Computed values

In₂Ni₃Sb₂ [No. 12] by PBE -> shortest nearest-neighbor distance 2.625 Å
Pd by LDA -> average DOS within approximately ±0.2 eV of the Fermi level 2.119 states/eV per atom, average Fermi velocity 2.994 10⁵ m/s
PdPtSi₂ [No. 26], (010) slab, film thickness 6.1 Å by PBEsol -> workfunction 4.96 eV
WGeSi [No. 42] by PBE -> E_form -0.11 eV atom⁻¹
zinc-blende GaN, (110) slab, film thickness 11.0 Å by PBEsol+D3(BJ) -> IP 5.64 eV [expt.: GaN (P63mc): ionisation energy = 7.5 eV (p-type; sum of electron affinity and band gap)]
Ti₂SiGe [No. 10], neutral Ti-site vacancy, calculated in a cell of 24 atoms by LDA -> average DOS within approximately ±0.4 eV of the Fermi level 0.709 states/eV per atom
Ta₂SrBaO₆ [No. 123], F at the O position (site 1 of 3), 1 out of 24 by r2SCAN+D3(BJ) -> ΔE_sub 1.78 eV
CsRbGeF6 [F-43m], (110) surface, 6.4 Å film by HSE06@PBE -> electron affinity 1.64 eV
BiMg₂SbN₄ [No. 119] by r2SCAN -> average DOS within approximately ±0.4 eV of the Fermi level 0.167 states/eV per atom
Zr₂N [No. 136], (001) slab, film thickness 6.6 Å by LDA (remark: doubtful: it includes the strain energy of another functional's geometry) -> γ_surf 2.56 J/m2
Pt₂CoFe [No. 65] by PBEsol -> E_form -0.13 eV atom⁻¹
Sn₂GeSi [No. 8], (010) slab, film thickness 5.5 Å by revPBE -> workfunction 4.15 eV